At the r2SCAN+D3(BJ) level, Lu$_8$Si$_5$C [No. 82] (using the Sc$_8$Si$_5$C cell parameters) shows a theoretical band gap of 0.00 eV.
At the r2SCAN level, ordered SnS$_{0.2}$Se$_{0.6}$Te$_{0.2}$ [No. 160] (using the Ge$_5$SSe$_3$Te cell parameters) shows a density of states within about 0.2 eV of the Fermi level of 0.155 states/eV per atom.
At the PET-OMat-S (machine-learned potential) level, PbMnSr$_2$Te$_4$ [No. 10] (using the Sr$_2$CaPbTe$_4$ cell parameters) (remark: without LO-TO splitting) shows a highest zone-center phonon of 128 cm-1.
According to r2SCAN, CoPtBr6 [R-3] has a density of 6.029 g/cm³, a mean distance to the nearest neighbour of 2.518 Å, a lattice constant a of 6.377 Å, a lattice constant c of 17.20 Å and a mean distance from the Co site to its 6 nearest neighbours of 2.575 Å.
According to r2SCAN, AuGaSe2 [P42/m] has a volume of 30.8 Å³/atom.
At the PBE0 level, NbN [No. 109] shows a theoretical smallest direct gap of 1.799 eV.
According to LDA, TiB$_3$N$_4$ [No. 6] has a volume of 7.5 Å³/atom.
At the HSE06 level, BaAgAl [P4/nmm] (on the lattice of BaAgSn) shows a theoretical band gap of 0.00 eV.
At the r2SCAN level, AlKCs$_2$Cl$_6$ [No. 225] shows a Poisson's ratio (Hill average) of 0.281, a longitudinal speed of sound in a polycrystal of 3.511 km/s, a transverse speed of sound in a polycrystal of 1.936 km/s and an elastic Debye temperature of 206.6 K.
At the r2SCAN level, InHf$_2$C [No. 160] shows a volume of 17.6 Å³/atom.
At the HSE06 level, HgAg$_2$GeSe$_3$Te [No. 8] shows a volume of 28.1 Å³/atom.
At the PBEsol level, SrBa$_3$O$_3$ [No. 160] shows a transverse speed of sound in a polycrystal of 1.569 km/s and an elastic Debye temperature of 170.6 K.